Simulation summary

ordered Ta₀.₂Nb₀.₈N (space group Amm2, no. 38) by PET-OMAD-S (machine-learned potential) => modulus of rigidity (Hill average) 191.0 GPa, polycrystalline Young's modulus (Hill) 472.6 GPa, Voigt-Reuss-Hill Poisson ratio ν_VRH 0.237
HfSnS₂Se₂ (space group Pm, no. 6) by PET-OMat-S+D3(BJ) (machine-learned potential) => modulus of rigidity (Hill average) 18.04 GPa, polycrystalline Young's modulus (Hill) 45.89 GPa, Voigt-Reuss-Hill Poisson ratio ν_VRH 0.272
GaTe (space group I4/mcm, no. 140) by PBEsol (remark: doubtful) => modulus of rigidity (Hill average) 22.16 GPa, polycrystalline Young's modulus (Hill) 53.96 GPa, elastic stiffness c11 49.40 GPa, elastic stiffness c12 19.14 GPa, elastic stiffness c13 18.50 GPa, elastic stiffness c33 81.80 GPa
Ca3MgSi2 (space group Pn-3m) by PBE (remark: doubtful) => modulus of rigidity (Hill average) 18.34 GPa, polycrystalline Young's modulus (Hill) 47.51 GPa, Voigt-Reuss-Hill Poisson ratio ν_VRH 0.295, longitudinal wave velocity of the polycrystalline aggregate 5.708 km s⁻¹, polycrystalline transverse sound velocity 3.076 km s⁻¹, Debye temperature from elastic constants 334.1 K